Within r²SCAN+rVV10, the monoclinic P21/c phase of HfO2 with 1.56% uncompensated vacancies on the O sublattice (lattice-matched to the (001) plane of the polar phase at -2% biaxial strain, in its own lowest-energy orientation, Hf32O63 supercell) is found to have a Born effective charge Z* of Hf (average) of 5.11 e and a Born effective charge Z* of O (average) of -2.60 e.
Hf0.5Zr0.5O2 in the tetragonal P42/nmc phase (+1% biaxial strain relative to the polar phase's (111) plane, lowest-energy orientation for this phase, one Hf16Zr16O64 SQS cell) was studied in r²SCAN+rVV10, where its Born effective charge Z* of Hf (average) equals 5.30 e, its Born effective charge Z* of Zr (average) equals 5.38 e and its Born effective charge Z* of O (average) equals -2.67 e.
tetragonal (P42/nmc) Hf0.75Zr0.25O2 with uncompensated vacancies on 1.56% of the O sites (stress-free, one quasi-random Hf24Zr8O63 cell) was studied in r²SCAN+rVV10, where its Born effective charge Z* of Hf (average) equals 5.34 e, its Born effective charge Z* of Zr (average) equals 5.09 e and its Born effective charge Z* of O (average) equals -2.68 e.
ferroelectric orthorhombic (Pca2_1) HfO2 with 3.12% uncompensated oxygen vacancies (per O site) (Hf32O62 supercell, -2% biaxial strain in the (111) film plane) was studied in r²SCAN+rVV10, where its Born effective charge Z* of Hf (average) equals 5.13 e and its Born effective charge Z* of O (average) equals -2.65 e.
Within r²SCAN+rVV10, monoclinic (P21/c) HfO2 with N on 3.12% of the anion sites and F on 3.12% of the anion sites (relaxed lattice, Hf32O60N2F2 simulation cell) is found to have a Born effective charge Z* of Hf (average) of 5.11 e, a Born effective charge Z* of O (average) of -2.57 e, a Born effective charge Z* of N (average) of -3.10 e and a Born effective charge Z* of F (average) of -1.58 e.
wurtzite Al0.75Sc0.25N with 2.08% Zn and 2.08% Hf on the cation sublattice (σ = 0, single SQS configuration, Al34Sc12HfZnN48) was studied in r²SCAN+rVV10, where its mean Z*⊥(Hf), perpendicular to c equals 3.71 e, its mean Z*zz of Hf (z ∥ c) equals 4.25 e, its mean Z*⊥(N), perpendicular to c equals -2.72 e and its mean Z*zz of N (z ∥ c) equals -2.88 e.
tetragonal (P42/nmc) Hf0.75Zr0.25O2 with uncompensated vacancies on 3.12% of the O sites (stress-free, one quasi-random Hf24Zr8O62 cell) was studied in r²SCAN+rVV10, where its Born effective charge Z* of Hf (average) equals 5.37 e, its Born effective charge Z* of Zr (average) equals 4.83 e and its Born effective charge Z* of O (average) equals -2.70 e.
HfO2 in the tetragonal P42/nmc phase (film constrained in plane to the (011) net of the polar phase, biaxially strained by -3%, in its own energetically favored orientation) was studied in r²SCAN+rVV10 (remark: the tetragonal cell is distorted, and is tetragonal only on average), where its Born effective charge Z* of Hf (average) equals 5.06 e and its Born effective charge Z* of O (average) equals -2.53 e.